First-principles data

gaseous iBu, name: isobutyl radical; ωB97X-D3(BJ); minimum C-C bond length 1.496 Å; largest bonded C–C distance 1.534 Å; minimum C-H bond length 1.095 Å; max. C-H bond distance 1.113 Å